Simulation summary

Task: estimate the r2SCAN0 result for monoclinic silver lead aluminum telluride AgPbAlTe3 (Cm, monoclinic).
Answer: theoretical band gap 2.39 eV

Experimentally, unstrained Cu2CdSnSe4 (stannite, I-42m) has a band gap of 0.94 eV (300 K, direct, average or recommended value).
Q: What does HSEsol give for stannite-type Cu2CdSnSe4 (uniaxially strained by +1.5% along [001])?
A: The theoretical band gap is 0.67 eV.

Task: estimate the hybrid DFT (HSE06) result for Si2Ge3C (Imm2) (+0.5% biaxial strain in the (001) plane) (remark: doubtful).
Answer: theoretical band gap 0.27 eV

Task: estimate the HISS result for Ca2HfZrSb4 (P2/m).
Answer: theoretical band gap 0.00 eV

Q: What does rVV10 give for tetragonal molybdenum tungsten sulfide MoW3S12 (P4, tetragonal)?
A: The theoretical band gap is 0.77 eV.

Task: estimate the rVV10 result for tetragonal SnGeO2 (P4mm, tetragonal).
Answer: theoretical band gap 0.95 eV

Task: estimate the WC result for L11-ordered AuCu.
Answer: theoretical band gap 0.00 eV

Task: estimate the HSE06+D3 result for Ca2AsPS6 (R3) (-1% biaxial strain in the (0001) plane).
Answer: theoretical band gap 3.49 eV

Q: What does TASK give for rhombohedral scandium indium aluminum nitride Sc3In2Al2N7 (R-3m, rhombohedral) ((0001) biaxial strain, ε = +2%)?
A: The theoretical band gap is 1.55 eV.

Q: What does r2SCAN0 give for trigonal La6Cu2SiGeSe14 (P3, trigonal) (uniaxially strained by -2.4% along [1-100])?
A: The theoretical band gap is 3.30 eV.

Task: estimate the evGW0@r2SCAN result for tetragonal Pb5S2Se3 (I4/mmm, tetragonal) ((001) biaxial strain, ε = -1.5%).
Answer: theoretical band gap 0.62 eV

Q: What does hybrid DFT (HSE06) give for orthorhombic Pt2SeS (Fmmm, orthorhombic) (-2.25% axial strain along [100] at fixed cross-section) (remark: doubtful: two programs disagree under PBEsol)?
A: The theoretical band gap is 1.36 eV.